## V2Pt3 [Immm, No. 71], biaxially strained by +1.5% in the (100) plane
DFT-r2SCAN results
lattice constant a: 2.690 Å
lattice constant b: 3.883 Å
lattice constant c: 14.03 Å
density: 15.57 g/cm³
mean distance to the nearest neighbour: 2.678 Å
shortest distance from Pt to its first shell of neighbours: 2.675 Å